DFT results

| Crystal | Space group | Method | Result |
|---|---|---|---|
| ScGa intermetallic | Pm-3m | DFT (r2SCAN) | volume-specific absorption cross-section σ_abs/V of a small sphere in H₂O (400–700 nm) 13 μm²/μm³; volume-specific absorption cross-section σ_abs/V of a small sphere in H₂O (700–1350 nm) 3.2 μm²/μm³ |
| Hf6CuSb2 (hafnium copper antimonide) | P-62m | DFT (r2SCAN) | rigidity modulus 70.7 GPa; Young's modulus E 179 GPa; transverse contraction ratio 0.27; calculated density 12.3 g/cc; bulk modulus B 128 GPa; universal anisotropy index (5G_V/G_R + K_V/K_R − 6) 0.34 |
| Na2InCl5 (sodium indium chloride) | Cmcm | r2SCAN+rVV10 | distance between the nearest indium and chlorine atoms 2.44 Å; distance between the nearest sodium and chlorine atoms 2.71 Å |
| C5H7N5O2S | P21/c | r2SCAN+rVV10 | calculated E_gap 3.15 eV |